Relaxed structures from a DFT study of the reaction O-Mn(iPr-amd)* + H2O → O-Mn(OH)* + HiPr-amd (co-reactant's ligand exchange; following O-H* + Mn(iPr-amd)2 → O-Mn(iPr-amd)* + HiPr-amd; the grafted Mn is bonded to one O and one OH of the surface; iPr-amd = N,N'-diisopropylacetamidinato) on α-cristobalite SiO2(101) with 4.9 single silanols per nm²

They can include metastable forms and reference structures, such as a clean host or a free molecule. Learned potentials proposed many of the starting structures, and made any amorphous part.

A slab (H16MnO65Si32, net moment 5 μB), relaxed in r2SCAN+rVV10 with the first 40 atoms held:
114
Lattice="12.8567 0 0 -2.0524 12.6918 0 0 0 25" pbc="T T F"
H 7.08 2.814 6
H 3.353 5.987 6
H -0.375 9.16 6
H 8.755 12.333 6
H 1.73 0.184 6.474
H 10.859 3.357 6.474
H 7.132 6.53 6.474
H 3.405 9.703 6.474
O 5.86 1.102 7.332
O 2.133 4.275 7.332
O 11.262 7.448 7.332
O 7.535 10.621 7.332
Si 6.589 2.542 7.355
Si 2.862 5.715 7.355
Si -0.866 8.888 7.355
Si 8.264 12.061 7.355
Si 2.254 0.294 7.843
O 9.266 0.518 7.774
Si 11.383 3.467 7.843
O 5.539 3.691 7.774
Si 7.656 6.64 7.843
O 1.812 6.864 7.774
Si 3.929 9.813 7.843
O 10.942 10.037 7.774
O 0 2.816 7.898
O 9.129 5.989 7.898
O 5.402 9.162 7.898
O 1.675 12.335 7.898
Si 5.232 0.017 8.345
O 2.383 1.84 8.29
Si 1.505 3.19 8.345
O 11.512 5.013 8.29
Si 10.634 6.363 8.345
O 7.785 8.186 8.29
Si 6.907 9.536 8.345
O 4.058 11.358 8.29
O 7.806 2.577 8.414
O 4.078 5.75 8.414
O 0.351 8.923 8.414
O 9.48 12.096 8.414
Si 1.648 8.063 8.85
Si 10.778 11.24 8.848
Si 9.11 1.721 8.852
O 10.409 2.679 8.862
Si 5.376 4.89 8.859
O 6.679 5.846 8.863
O 2.95 9.02 8.866
O -0.771 12.189 8.866
O 5.238 0.635 9.844
O 1.527 3.861 9.803
O 10.667 7.014 9.818
O 6.928 10.147 9.837
O 1.424 7.485 10.341
O 10.562 10.68 10.348
O 8.954 1.153 10.354
O 5.187 4.311 10.357
O 0.157 2.137 11.22
Si 0.88 3.588 11.246
O 9.192 5.353 11.208
Si 4.609 0.41 11.31
Si 9.989 6.762 11.255
O 5.465 8.529 11.314
Si 6.273 9.933 11.295
O 1.768 11.675 11.308
O -0.184 4.754 11.591
O 8.982 7.972 11.596
O 5.3 11.178 11.608
O 3.587 1.598 11.689
Si 9.44 1.384 11.884
Si 5.668 4.522 11.893
Si 1.924 7.644 11.871
Si 11.046 10.866 11.877
O 10.919 0.787 12.143
O 7.147 3.916 12.121
O 3.392 7.02 12.054
O -0.34 10.216 12.076
O 9.548 2.955 12.247
O 2.061 3.662 12.336
O 5.78 6.088 12.261
O 2.045 9.213 12.27
Si 1.201 10.571 12.336
O -1.638 12.418 12.295
O 5.769 0.397 12.443
Si 12.472 1.135 12.382
Si 8.688 4.316 12.354
O 11.147 6.758 12.385
Si 4.913 7.446 12.394
O 7.436 9.929 12.419
Si -0.402 5.876 12.74
O 8.388 0.618 12.829
Si 3.333 2.771 12.796
O 0.877 6.866 12.827
Si 8.759 9.068 12.771
O 10.016 10.091 12.844
Si 5.103 12.259 12.805
O 4.643 3.724 12.861
O -0.125 1.841 13.826
O 8.903 5.023 13.811
O 4.955 8.045 13.894
O 1.422 11.177 13.872
H 0.807 1.895 14.104
O 2.845 2.161 14.202
H 9.805 4.986 14.159
O -0.753 5.153 14.156
H 8.646 7.382 14.236
O 8.509 8.336 14.193
H 5.75 8.488 14.206
O 4.841 11.589 14.223
H -0.404 4.264 14.296
H 0.68 11.63 14.293
H 3.327 1.53 14.819
Mn 3.167 12.066 14.927
O 3.893 0.425 15.785
H 3.993 0.805 16.659

A slab (H16MnO65Si32, net moment 5 μB), relaxed in r2SCAN+rVV10 with the first 40 atoms held:
114
Lattice="12.8567 0 0 -2.0524 12.6918 0 0 0 25" pbc="T T F"
H 7.08 2.814 6
H 3.353 5.987 6
H -0.375 9.16 6
H 8.755 12.333 6
H 1.73 0.184 6.474
H 10.859 3.357 6.474
H 7.132 6.53 6.474
H 3.405 9.703 6.474
O 5.86 1.102 7.332
O 2.133 4.275 7.332
O 11.262 7.448 7.332
O 7.535 10.621 7.332
Si 6.589 2.542 7.355
Si 2.862 5.715 7.355
Si -0.866 8.888 7.355
Si 8.264 12.061 7.355
Si 2.254 0.294 7.843
O 9.266 0.518 7.774
Si 11.383 3.467 7.843
O 5.539 3.691 7.774
Si 7.656 6.64 7.843
O 1.812 6.864 7.774
Si 3.929 9.813 7.843
O 10.942 10.037 7.774
O 0 2.816 7.898
O 9.129 5.989 7.898
O 5.402 9.162 7.898
O 1.675 12.335 7.898
Si 5.232 0.017 8.345
O 2.383 1.84 8.29
Si 1.505 3.19 8.345
O 11.512 5.013 8.29
Si 10.634 6.363 8.345
O 7.785 8.186 8.29
Si 6.907 9.536 8.345
O 4.058 11.358 8.29
O 7.806 2.577 8.414
O 4.078 5.75 8.414
O 0.351 8.923 8.414
O 9.48 12.096 8.414
Si 9.107 1.718 8.856
O 10.408 2.677 8.862
Si 5.379 4.893 8.854
O 6.679 5.85 8.864
Si 1.65 8.068 8.851
O 2.955 9.018 8.866
Si 10.774 11.237 8.851
O -0.774 12.187 8.865
O 5.246 0.622 9.84
O 1.531 3.831 9.825
O 10.661 7.013 9.82
O 6.941 10.175 9.817
O 10.532 10.661 10.34
O 8.931 1.157 10.358
O 5.192 4.345 10.364
O 1.456 7.51 10.359
O 0.112 2.148 11.25
O 9.195 5.348 11.218
Si 4.612 0.424 11.31
Si 0.872 3.577 11.271
Si 9.979 6.764 11.255
O 5.43 8.584 11.263
Si 6.246 9.998 11.254
O 1.701 11.739 11.344
O 5.264 11.235 11.528
O 3.628 1.675 11.606
O -0.154 4.783 11.604
O 8.955 7.965 11.588
Si 9.4 1.37 11.896
Si 5.666 4.564 11.898
Si 1.905 7.721 11.897
Si 11.038 10.839 11.867
O -0.352 10.186 12.019
O 10.879 0.768 12.135
O 7.135 3.962 12.154
O 3.382 7.115 12.161
O 9.518 2.944 12.259
O 5.778 6.144 12.261
Si 4.926 7.502 12.348
O 2.046 9.285 12.3
O -1.675 12.399 12.264
O 5.768 0.433 12.431
Si 12.432 1.105 12.381
O 2.03 3.621 12.4
Si 8.689 4.319 12.373
O 11.136 6.771 12.386
O 7.408 9.971 12.376
Si 1.149 10.648 12.404
Si -0.4 5.909 12.743
Si 8.71 9.087 12.733
O 8.353 0.61 12.848
Si 3.364 2.776 12.76
O 0.861 6.924 12.84
O 10 10.058 12.838
Si 5.054 12.259 12.798
O 4.609 3.808 12.858
O -0.185 1.785 13.844
O 8.92 5.028 13.825
O 5.117 8.194 13.852
O 1.294 11.264 13.89
H 6.049 8.295 14.118
O 8.304 8.348 14.132
O 4.894 11.427 14.134
H 0.717 1.729 14.187
O 3.02 2.053 14.176
H 9.82 4.974 14.176
O -0.738 5.192 14.166
H -0.376 4.312 14.318
H 8.659 7.465 14.286
H 3.477 1.232 14.389
Mn 3.847 9.939 14.617
H 1.404 10.586 14.618
O 2.255 9.47 15.503
H 1.94 8.59 15.711

A slab (H16MnO65Si32, net moment 5 μB), relaxed in r2SCAN+rVV10 with the first 40 atoms held:
114
Lattice="12.8567 0 0 -2.0524 12.6918 0 0 0 25" pbc="T T F"
H 7.08 2.814 6
H 3.353 5.987 6
H -0.375 9.16 6
H 8.755 12.333 6
H 1.73 0.184 6.474
H 10.859 3.357 6.474
H 7.132 6.53 6.474
H 3.405 9.703 6.474
O 5.86 1.102 7.332
O 2.133 4.275 7.332
O 11.262 7.448 7.332
O 7.535 10.621 7.332
Si 6.589 2.542 7.355
Si 2.862 5.715 7.355
Si -0.866 8.888 7.355
Si 8.264 12.061 7.355
Si 2.254 0.294 7.843
O 9.266 0.518 7.774
Si 11.383 3.467 7.843
O 5.539 3.691 7.774
Si 7.656 6.64 7.843
O 1.812 6.864 7.774
Si 3.929 9.813 7.843
O 10.942 10.037 7.774
O 0 2.816 7.898
O 9.129 5.989 7.898
O 5.402 9.162 7.898
O 1.675 12.335 7.898
Si 5.232 0.017 8.345
O 2.383 1.84 8.29
Si 1.505 3.19 8.345
O 11.512 5.013 8.29
Si 10.634 6.363 8.345
O 7.785 8.186 8.29
Si 6.907 9.536 8.345
O 4.058 11.358 8.29
O 7.806 2.577 8.414
O 4.078 5.75 8.414
O 0.351 8.923 8.414
O 9.48 12.096 8.414
Si 1.649 8.068 8.843
Si 9.103 1.717 8.856
O 10.408 2.673 8.863
Si 5.376 4.89 8.855
O 6.68 5.845 8.865
O 2.954 9.018 8.868
Si 10.781 11.241 8.851
O -0.773 12.195 8.864
O 5.275 0.66 9.816
O 1.533 3.831 9.825
O 10.654 6.985 9.837
O 6.927 10.158 9.832
O 8.909 1.14 10.349
O 1.415 7.51 10.341
O 5.164 4.322 10.352
O 10.614 10.673 10.354
O 0.107 2.147 11.248
Si 4.663 0.431 11.281
Si 0.893 3.561 11.275
O 9.237 5.317 11.287
Si 10.012 6.737 11.297
O 5.541 8.501 11.32
Si 6.307 9.936 11.306
O 1.809 11.703 11.291
O 3.617 1.619 11.596
O -0.139 4.752 11.635
O 5.287 11.136 11.639
O 9.017 7.95 11.662
Si 1.974 7.664 11.846
Si 9.418 1.321 11.877
Si 5.687 4.49 11.878
Si -1.732 10.862 11.878
O 10.901 0.694 12.047
O 7.154 3.844 12.034
O 3.431 6.997 11.966
O -0.248 10.238 12.077
O 9.559 2.889 12.262
O 5.808 6.05 12.29
O 2.146 9.228 12.268
Si 1.293 10.601 12.344
O -1.61 12.421 12.292
O 5.826 0.452 12.382
Si 12.43 1.088 12.359
O 2.059 3.577 12.391
Si 8.678 4.243 12.372
O 11.19 6.719 12.413
Si 4.948 7.413 12.355
O 7.502 9.945 12.392
Si 3.385 2.722 12.761
Si -0.32 5.9 12.756
O 0.937 6.912 12.829
Si 8.819 9.1 12.797
O 10.113 10.069 12.843
Si 5.068 12.245 12.832
O 8.404 0.552 12.858
O 4.658 3.709 12.855
O -0.16 1.707 13.846
O 5.019 8.095 13.831
O 8.733 4.866 13.867
O 1.636 11.113 13.877
H 12.327 2.574 14.047
H 1.555 12.056 14.075
O 3.137 1.957 14.178
O -0.507 5.134 14.188
H 9.568 5.212 14.194
O 4.776 11.537 14.216
O 8.674 8.464 14.276
H 2.205 1.887 14.421
H 4.359 7.819 14.529
H 7.823 8.078 14.501
Mn 3.67 10.072 14.627
H -0.134 5.556 14.964
O 3.059 8.432 15.364
H 2.719 8.28 16.245

A molecule (C8H18N2), relaxed in r2SCAN+rVV10:
28
C8H18N2
C 0.369 1.498 -2.724
C 0.039 1.758 -1.256
C 1.037 2.737 -0.643
N 0.109 0.506 -0.532
C -0.907 0.065 0.108
C -2.252 0.742 0.243
N -0.837 -1.162 0.721
C 0.41 -1.905 0.832
C 1.347 -1.289 1.868
C 0.087 -3.356 1.151
H -0.351 0.807 -3.166
H 0.357 2.427 -3.298
H 1.36 1.048 -2.804
H -0.959 2.219 -1.212
H 0.79 2.939 0.401
H 2.04 2.308 -0.675
H 1.043 3.684 -1.187
H -2.724 0.856 -0.734
H -2.927 0.166 0.874
H -2.143 1.738 0.673
H 0.886 -1.836 -0.148
H 2.3 -1.82 1.89
H 1.539 -0.245 1.624
H 0.903 -1.346 2.866
H -0.551 -3.796 0.383
H -0.427 -3.436 2.114
H 1.003 -3.944 1.221
H -1.541 -1.364 1.411

A slab (C8H32MnN2O64Si32, net moment 5 μB), relaxed in r2SCAN+rVV10 with the first 40 atoms held:
139
Lattice="12.8567 0 0 -2.0524 12.6918 0 0 0 27.5" pbc="T T F"
H 7.08 2.814 6
H 3.353 5.987 6
H -0.375 9.16 6
H 8.755 12.333 6
H 1.73 0.184 6.474
H 10.859 3.357 6.474
H 7.132 6.53 6.474
H 3.405 9.703 6.474
O 5.86 1.102 7.332
O 2.133 4.275 7.332
O 11.262 7.448 7.332
O 7.535 10.621 7.332
Si 6.589 2.542 7.355
Si 2.862 5.715 7.355
Si -0.866 8.888 7.355
Si 8.264 12.061 7.355
Si 2.254 0.294 7.843
O 9.266 0.518 7.774
Si 11.383 3.467 7.843
O 5.539 3.691 7.774
Si 7.656 6.64 7.843
O 1.812 6.864 7.774
Si 3.929 9.813 7.843
O 10.942 10.037 7.774
O 0 2.816 7.898
O 9.129 5.989 7.898
O 5.402 9.162 7.898
O 1.675 12.335 7.898
Si 5.232 0.017 8.345
O 2.383 1.84 8.29
Si 1.505 3.19 8.345
O 11.512 5.013 8.29
Si 10.634 6.363 8.345
O 7.785 8.186 8.29
Si 6.907 9.536 8.345
O 4.058 11.358 8.29
O 7.806 2.577 8.414
O 4.078 5.75 8.414
O 0.351 8.923 8.414
O 9.48 12.096 8.414
Si 1.648 8.064 8.847
Si 10.777 11.241 8.844
Si 9.105 1.716 8.86
O 10.407 2.674 8.863
Si 5.378 4.895 8.855
O 6.683 5.846 8.864
O 2.951 9.019 8.866
O -0.772 12.19 8.866
O 5.26 0.66 9.827
O 1.536 3.825 9.826
O 10.634 6.988 9.835
O 6.965 10.164 9.823
O 1.422 7.487 10.339
O 10.562 10.667 10.337
O 8.93 1.133 10.358
O 5.176 4.356 10.364
O 0.078 2.138 11.219
O 5.493 8.503 11.233
O 1.794 11.662 11.22
Si 4.632 0.398 11.286
Si 0.866 3.554 11.262
O 9.239 5.317 11.309
Si 10.002 6.746 11.3
Si 6.293 9.916 11.262
O -0.149 4.759 11.612
O 5.275 11.125 11.561
O 3.606 1.586 11.664
O 8.989 7.949 11.662
Si 9.39 1.313 11.904
Si 5.66 4.549 11.899
Si 1.944 7.658 11.859
Si 11.063 10.864 11.857
O 3.419 7.045 12.028
O -0.319 10.22 12.045
O 10.881 0.726 12.144
O 7.124 3.909 12.106
O 9.485 2.878 12.291
O 5.778 6.101 12.338
O 2.066 9.228 12.256
Si 1.223 10.594 12.279
O -1.634 12.421 12.262
O 5.782 0.367 12.415
Si 12.426 1.106 12.367
O 2.012 3.541 12.398
Si 8.666 4.265 12.409
O 11.195 6.772 12.393
Si 4.941 7.481 12.367
O 7.441 9.912 12.398
O 8.367 0.499 12.849
Si 3.358 2.732 12.789
O 4.609 3.754 12.839
Si -0.36 5.888 12.756
O 0.92 6.879 12.837
Si 8.778 9.092 12.799
O 10.047 10.098 12.84
Si 5.052 12.162 12.798
O -0.18 1.789 13.831
O 5.123 8.151 13.835
O 1.437 11.283 13.77
O 8.793 4.895 13.899
H 5.019 9.11 13.939
H 0.745 1.818 14.117
O 4.757 11.361 14.144
O 3.019 2.083 14.233
H 9.676 5.124 14.211
O -0.673 5.174 14.184
H 6.102 2.473 14.333
H -0.417 4.25 14.275
O 8.653 8.471 14.285
H 0.658 11.417 14.323
H 7.863 7.956 14.473
H 3.716 1.648 14.787
Mn 3.152 11.739 15.144
H 7.323 1.613 15.276
C 6.58 2.416 15.31
H -0.609 10.51 15.423
H 7.103 3.356 15.484
N 4.818 0.933 16.04
H -0.962 12.141 16.049
C -0.722 11.113 16.332
C 5.567 2.139 16.411
H 1.244 9.155 16.422
H 4.883 3 16.478
N 1.641 11.788 16.613
C 3.885 0.386 16.843
H -1.586 10.7 16.855
C 0.539 11.039 17.2
C 0.975 9.592 17.387
H 2.029 1.062 17.658
H 6.964 1.113 17.69
C 6.288 1.971 17.746
H 3.349 2.227 17.815
H 0.169 8.995 17.815
C 3.098 1.17 17.853
H 6.884 2.858 17.97
H 1.844 9.529 18.043
H 0.296 11.457 18.186
H 5.599 1.808 18.576
H 3.28 0.799 18.864

A slab (C8H34MnN2O65Si32, net moment 5 μB), relaxed in r2SCAN+rVV10 with the first 40 atoms held:
142
Lattice="12.8567 0 0 -2.0524 12.6918 0 0 0 27.5" pbc="T T F"
H 7.08 2.814 6
H 3.353 5.987 6
H -0.375 9.16 6
H 8.755 12.333 6
H 1.73 0.184 6.474
H 10.859 3.357 6.474
H 7.132 6.53 6.474
H 3.405 9.703 6.474
O 5.86 1.102 7.332
O 2.133 4.275 7.332
O 11.262 7.448 7.332
O 7.535 10.621 7.332
Si 6.589 2.542 7.355
Si 2.862 5.715 7.355
Si -0.866 8.888 7.355
Si 8.264 12.061 7.355
Si 2.254 0.294 7.843
O 9.266 0.518 7.774
Si 11.383 3.467 7.843
O 5.539 3.691 7.774
Si 7.656 6.64 7.843
O 1.812 6.864 7.774
Si 3.929 9.813 7.843
O 10.942 10.037 7.774
O 0 2.816 7.898
O 9.129 5.989 7.898
O 5.402 9.162 7.898
O 1.675 12.335 7.898
Si 5.232 0.017 8.345
O 2.383 1.84 8.29
Si 1.505 3.19 8.345
O 11.512 5.013 8.29
Si 10.634 6.363 8.345
O 7.785 8.186 8.29
Si 6.907 9.536 8.345
O 4.058 11.358 8.29
O 7.806 2.577 8.414
O 4.078 5.75 8.414
O 0.351 8.923 8.414
O 9.48 12.096 8.414
Si 5.381 4.899 8.847
Si 9.098 1.718 8.856
O 10.41 2.666 8.866
O 6.684 5.849 8.862
Si 1.649 8.066 8.855
O 2.953 9.018 8.864
Si 10.776 11.237 8.851
O -0.775 12.19 8.867
O 5.237 0.635 9.841
O 10.668 6.996 9.825
O 6.994 10.171 9.813
O 1.554 3.776 9.853
O 10.555 10.659 10.344
O 8.836 1.177 10.354
O 5.19 4.371 10.358
O 1.442 7.507 10.358
O 5.474 8.525 11.194
Si 6.288 9.927 11.233
Si 4.622 0.385 11.311
O 0.064 2.146 11.289
Si 0.906 3.534 11.308
O 9.27 5.286 11.255
Si 10.027 6.72 11.273
O 1.749 11.674 11.292
O 5.292 11.156 11.495
O -0.085 4.767 11.628
O 8.984 7.901 11.62
O 3.639 1.603 11.707
Si 9.344 1.303 11.885
Si 5.688 4.591 11.88
Si 1.951 7.685 11.886
Si 11.036 10.825 11.878
O 10.824 0.668 11.972
O 7.15 3.945 12.09
O 3.432 7.077 12.064
O -0.339 10.219 12.07
Si 12.336 1.069 12.345
O 9.481 2.854 12.349
O 5.818 6.146 12.317
O 2.052 9.247 12.306
O -1.73 12.382 12.311
O 5.787 0.35 12.428
Si 8.703 4.266 12.386
O 11.2 6.744 12.384
Si 4.959 7.516 12.359
O 7.43 9.899 12.378
Si 1.193 10.61 12.378
O 2.028 3.481 12.472
Si 3.428 2.749 12.837
O 4.625 3.83 12.818
Si -0.336 5.889 12.771
Si 8.739 9.031 12.757
O 10.025 10.009 12.841
Si 5.054 12.132 12.776
O 8.355 0.488 12.862
O 0.937 6.88 12.857
O 5.2 8.215 13.809
O 12.482 1.619 13.871
O 8.998 4.914 13.858
H 5.004 9.164 13.913
O 1.374 11.24 13.878
H 8.706 5.82 14.017
H -0.415 2.563 14.058
O 4.775 11.264 14.079
O -0.593 5.144 14.195
O 8.48 8.28 14.18
O 3.289 2.128 14.329
H 6.631 2.277 14.326
H 0.601 11.77 14.304
H 11.335 5.119 14.458
H 7.559 8.313 14.47
H 0.844 0.187 14.734
H 2.19 0.891 14.851
H 4.046 1.805 14.89
O 1.746 0.038 15.048
H 5.599 3.497 15.084
Mn 3.151 11.73 15.061
C 6.458 2.846 15.244
H 7.333 3.475 15.415
H 7.863 0.588 15.879
N 5.162 0.947 16.105
C 6.236 1.907 16.414
H 1.503 9.213 16.428
C 7.526 1.158 16.749
H -0.383 10.853 16.873
N 2.224 11.732 16.899
H 8.321 1.853 17.03
C 4.616 0.286 17.159
H 5.951 2.515 17.284
H 2.95 9.237 17.449
C 1.873 9.412 17.438
H 7.379 0.455 17.574
C 1.548 10.846 17.837
C 0.039 11.073 17.854
H 1.401 8.702 18.118
H -0.207 12.11 18.087
H 4.155 1.967 18.399
C 4.458 0.927 18.509
H -0.434 10.425 18.595
H 1.944 11.013 18.848
H 3.719 0.406 19.111
H 5.406 0.916 19.053

A slab (C8H34MnN2O65Si32, net moment 5 μB), relaxed in r2SCAN+rVV10 with the first 40 atoms held:
142
Lattice="12.8567 0 0 -2.0524 12.6918 0 0 0 27.5" pbc="T T F"
H 7.08 2.814 6
H 3.353 5.987 6
H -0.375 9.16 6
H 8.755 12.333 6
H 1.73 0.184 6.474
H 10.859 3.357 6.474
H 7.132 6.53 6.474
H 3.405 9.703 6.474
O 5.86 1.102 7.332
O 2.133 4.275 7.332
O 11.262 7.448 7.332
O 7.535 10.621 7.332
Si 6.589 2.542 7.355
Si 2.862 5.715 7.355
Si -0.866 8.888 7.355
Si 8.264 12.061 7.355
Si 2.254 0.294 7.843
O 9.266 0.518 7.774
Si 11.383 3.467 7.843
O 5.539 3.691 7.774
Si 7.656 6.64 7.843
O 1.812 6.864 7.774
Si 3.929 9.813 7.843
O 10.942 10.037 7.774
O 0 2.816 7.898
O 9.129 5.989 7.898
O 5.402 9.162 7.898
O 1.675 12.335 7.898
Si 5.232 0.017 8.345
O 2.383 1.84 8.29
Si 1.505 3.19 8.345
O 11.512 5.013 8.29
Si 10.634 6.363 8.345
O 7.785 8.186 8.29
Si 6.907 9.536 8.345
O 4.058 11.358 8.29
O 7.806 2.577 8.414
O 4.078 5.75 8.414
O 0.351 8.923 8.414
O 9.48 12.096 8.414
Si 5.381 4.899 8.847
Si 9.098 1.718 8.856
O 10.41 2.666 8.866
O 6.684 5.849 8.862
Si 1.649 8.066 8.855
O 2.953 9.018 8.864
Si 10.776 11.237 8.851
O -0.775 12.191 8.867
O 5.237 0.635 9.841
O 10.667 6.994 9.826
O 6.995 10.172 9.813
O 1.554 3.777 9.852
O 10.556 10.659 10.344
O 8.836 1.177 10.354
O 5.191 4.371 10.358
O 1.442 7.506 10.358
O 5.477 8.524 11.193
Si 6.289 9.927 11.232
Si 4.623 0.385 11.312
O 0.065 2.147 11.288
Si 0.905 3.535 11.307
O 9.27 5.286 11.259
Si 10.027 6.72 11.275
O 1.747 11.675 11.291
O 5.291 11.155 11.494
O -0.086 4.767 11.627
O 8.985 7.901 11.622
O 3.64 1.604 11.708
Si 9.344 1.302 11.885
Si 5.688 4.591 11.881
Si 1.952 7.685 11.885
Si 11.036 10.825 11.878
O 10.825 0.667 11.97
O 7.15 3.943 12.091
O 3.433 7.077 12.063
O -0.339 10.219 12.069
Si 12.336 1.069 12.344
O 9.481 2.853 12.35
O 5.819 6.146 12.317
O 2.053 9.247 12.304
O -1.729 12.383 12.311
O 5.788 0.348 12.429
Si 8.702 4.264 12.388
O 11.201 6.744 12.385
Si 4.961 7.517 12.358
O 7.431 9.9 12.377
Si 1.193 10.609 12.377
O 2.029 3.484 12.47
Si 3.427 2.751 12.837
O 4.625 3.831 12.819
Si -0.336 5.89 12.77
Si 8.74 9.033 12.758
O 10.026 10.011 12.842
Si 5.055 12.13 12.776
O 8.357 0.485 12.862
O 0.938 6.88 12.857
O 5.201 8.217 13.807
O 12.481 1.62 13.87
O 8.997 4.909 13.861
H 5.007 9.167 13.91
O 1.375 11.237 13.877
H 8.703 5.815 14.022
H 12.44 2.564 14.057
O 4.778 11.26 14.078
O -0.592 5.145 14.196
O 8.48 8.284 14.183
O 3.282 2.133 14.328
H 6.639 2.244 14.338
H 0.604 11.772 14.302
H 11.337 5.12 14.459
H 7.559 8.316 14.47
H 0.845 0.176 14.734
H 2.184 0.897 14.837
H 4.034 1.793 14.889
O 1.751 0.04 15.042
H 5.602 3.475 15.072
Mn 3.153 11.704 15.065
C 6.452 2.817 15.251
H 7.329 3.44 15.436
H 7.834 0.555 15.93
N 5.13 0.926 16.094
C 6.2 1.885 16.42
H 1.699 9.123 16.51
H -0.317 10.649 16.725
C 7.479 1.132 16.789
N 2.213 11.705 16.898
C 4.567 0.27 17.144
H 8.27 1.825 17.085
H 5.9 2.498 17.281
C 1.974 9.394 17.533
H 7.309 0.436 17.614
H 3.056 9.291 17.636
C 0.012 10.946 17.721
C 1.529 10.82 17.831
H -0.318 11.973 17.879
H 1.493 8.686 18.211
H 4.128 1.988 18.346
C 4.346 0.93 18.477
H -0.476 10.302 18.456
H 1.832 11.063 18.858
H 3.522 0.465 19.012
H 5.24 0.847 19.101

A slab (C8H34MnN2O65Si32, net moment 5 μB), relaxed in r2SCAN+rVV10 with the first 40 atoms held:
142
Lattice="12.8567 0 0 -2.0524 12.6918 0 0 0 27.5" pbc="T T F"
H 7.08 2.814 6
H 3.353 5.987 6
H -0.375 9.16 6
H 8.755 12.333 6
H 1.73 0.184 6.474
H 10.859 3.357 6.474
H 7.132 6.53 6.474
H 3.405 9.703 6.474
O 5.86 1.102 7.332
O 2.133 4.275 7.332
O 11.262 7.448 7.332
O 7.535 10.621 7.332
Si 6.589 2.542 7.355
Si 2.862 5.715 7.355
Si -0.866 8.888 7.355
Si 8.264 12.061 7.355
Si 2.254 0.294 7.843
O 9.266 0.518 7.774
Si 11.383 3.467 7.843
O 5.539 3.691 7.774
Si 7.656 6.64 7.843
O 1.812 6.864 7.774
Si 3.929 9.813 7.843
O 10.942 10.037 7.774
O 0 2.816 7.898
O 9.129 5.989 7.898
O 5.402 9.162 7.898
O 1.675 12.335 7.898
Si 5.232 0.017 8.345
O 2.383 1.84 8.29
Si 1.505 3.19 8.345
O 11.512 5.013 8.29
Si 10.634 6.363 8.345
O 7.785 8.186 8.29
Si 6.907 9.536 8.345
O 4.058 11.358 8.29
O 7.806 2.577 8.414
O 4.078 5.75 8.414
O 0.351 8.923 8.414
O 9.48 12.096 8.414
Si 1.65 8.067 8.849
Si 10.774 11.235 8.834
Si 9.106 1.714 8.863
O 10.407 2.674 8.862
Si 5.38 4.897 8.853
O 6.683 5.849 8.862
O 2.953 9.02 8.864
O -0.777 12.189 8.867
O 5.243 0.666 9.825
O 1.536 3.804 9.841
O 10.629 6.996 9.832
O 6.975 10.182 9.813
O 10.542 10.579 10.29
O 8.946 1.128 10.362
O 5.192 4.367 10.364
O 1.439 7.514 10.352
O 5.488 8.566 11.24
Si 4.618 0.445 11.294
O -0.005 2.245 11.299
Si 0.863 3.612 11.291
O 9.22 5.365 11.33
Si 9.994 6.786 11.3
Si 6.294 9.973 11.252
O 1.759 11.726 11.275
O 5.291 11.199 11.522
O -0.088 4.872 11.612
O 3.614 1.655 11.662
O 9 8.008 11.657
Si 11.077 10.854 11.78
Si 9.386 1.331 11.914
Si 5.666 4.597 11.898
Si 1.966 7.729 11.867
O 3.432 7.098 12.05
O -0.317 10.209 11.995
O -1.638 12.44 12.022
O 7.12 3.947 12.138
O 10.866 0.728 12.196
Si 12.424 1.086 12.341
O 9.487 2.905 12.257
O 5.798 6.156 12.31
O 2.096 9.299 12.252
Si 1.202 10.636 12.323
O 5.779 0.427 12.41
Si 8.67 4.289 12.421
O 11.188 6.823 12.393
Si 4.957 7.533 12.373
O 7.449 9.979 12.385
O 1.984 3.539 12.455
Si 3.373 2.776 12.812
O 4.577 3.848 12.826
Si -0.342 5.988 12.759
Si 8.78 9.155 12.786
O 10.061 10.164 12.836
Si 5.038 12.199 12.785
O 8.348 0.545 12.867
O 0.932 6.98 12.86
O 5.165 8.195 13.841
O 1.305 11.273 13.835
O -0.074 1.509 13.885
O 8.834 4.887 13.919
H 0.823 1.842 14.038
H 5.007 9.147 13.957
O 4.711 11.368 14.099
H 9.727 5.075 14.229
O -0.689 5.298 14.191
O 3.084 2.116 14.262
O 8.664 8.557 14.282
H 0.427 11.409 14.296
H 6.37 2.437 14.378
H 7.847 8.101 14.506
H -0.052 4.696 14.581
H -1.741 10.907 14.638
H -1.513 12.426 14.701
H 3.775 1.765 14.871
O -1.096 11.574 14.91
Mn 3.065 11.821 15.054
H 5.283 3.555 15.214
C 6.195 2.968 15.317
H 7.027 3.658 15.465
H 7.756 0.777 15.792
N 5.056 0.978 16.175
H 1.121 9.36 16.287
C 6.091 1.983 16.463
C 7.438 1.298 16.699
N 2.135 11.73 16.899
H 8.206 2.03 16.959
H 2.69 9.139 17.076
C 4.583 0.259 17.216
C 1.644 9.401 17.247
H -0.515 11.102 17.198
H 5.821 2.545 17.367
H 7.381 0.561 17.504
C 1.525 10.799 17.84
H 1.203 8.654 17.909
C 0.064 11.146 18.121
H -0.039 12.153 18.529
C 4.57 0.799 18.619
H 4.16 1.81 18.631
H -0.364 10.442 18.839
H 2.083 10.813 18.786
H 5.588 0.86 19.01
H 3.987 0.174 19.288
